compound	symmetry	functional	lattice thermal conductivity at 300 K from the Slack model [W m⁻¹ K⁻¹]
CdAs2O6	P-31m	Slack's formula on r2SCAN+rVV10's elastic constants	8.5